Simulation summary

1. Li2SiGe3As6 (space group P1): HSE06 (remark: doubtful) calculated band gap Eg 0.5 eV
2. GaPdRh (space group I4mm), (110) slab, t_film = 12.3 Å: HSE06 calculated band gap Eg 0.0 eV